DFT (r2SCAN) run on SrPdPtSn2 (P4/nmm) finished: nearest neighbours (Pd–Sn) = 2.66 Å, nearest neighbours (Pt–Sn) = 2.67 Å, nearest neighbours (Sr–Pt) = 3.51 Å
r2SCAN+U run on F6NiTcTl (Imma, no. 74) finished: nearest neighbours (Ni–F) = 1.96 Å, nearest neighbours (Tc–F) = 2.00 Å, nearest neighbours (Tl–F) = 2.70 Å